Calculated properties

With HSE06+D3, we obtain for CBr2Se4 (Pna21) (+1.5% uniaxial strain along [010], other dimensions held) a calculated E_gap of 2.49 eV.
With HSE, we obtain for SrMgZn2Ga2 (P-3m1) a calculated E_gap of 0.00 eV.
With HSE, we obtain for Ca2MgCo2 (Immm, no. 71) a calculated E_gap of 0.00 eV.
Calculations on SbIn3Te6 (P21/m, no. 11) with vdW-DF-cx yield a calculated E_gap of 0.36 eV.
Calculations on Mg5SSeTe3 (R3m) (+2.4% uniaxial strain along [1-100]) with r2SCANh yield a calculated E_gap of 2.69 eV.
With HSE, we obtain for Ru4Si3Ge (R3) (+2.4% uniaxial strain along [1-100]) a calculated E_gap of 0.60 eV.
Calculations on Cu3AsS4 (P-43m, no. 215) (+2% (111) biaxial strain) with LDA yield a calculated E_gap of 0.00 eV. Experiment gives unstrained Cu3AsS4 (phase not stated) a band gap of 1.24 eV (298 K).
Calculations on Sr2CdZnO2S2 (P3m1, no. 156) (in the Ba2CdZnO2S2 lattice) with r2SCAN+rVV10 yield a calculated E_gap of 2.26 eV.